With r2SCAN meta-GGA, we obtain for Ti2Ni2Ag (P4/mbm) a Ti-site V_zz of -2.83 ×10²¹ V/m², an electric field gradient asymmetry η at the titanium nucleus of 0.76, a magnitude of C_Q(Ti) of 16.9 MHz, a frequency of the uppermost Ti NQR line of 3.40 MHz, a Ni-site V_zz of 4.15 ×10²¹ V/m² and an electric field gradient asymmetry η at the nickel nucleus of 0.21.